formula & system & theory & remark & IR intensity per cell with the field normal to the surface [km/mol] \\
\hline
SiO2(101) (α-cristobalite, 4.9 single silanols/nm²) & band of the Si-O stretch of OH bonded to Hf and Si (one mode per cell) at the reacting site before the step O-HfCl3* + HCOOH → O-HfCl2(O2CH)* + HCl (earlier: HfCl4 binds at O-H and loses Cl as HCl), lateral cell size 1.6 nm² & PBEsol & not checked against measurements; less sure, as it couples to atoms that were held & 27 \\